First-principles data

| Crystal | System | Method | Remark | Binding energy of occupied level 31 (counted from the highest, with levels of like energy grouped) [eV] |
|---|---|---|---|---|
| gaseous Pd(acac)2 | name: bis(acetylacetonato)palladium | G0W0@ωB97X-D3(BJ)//ωB97X-D3(BJ) | not checked against measurements | 31.4 |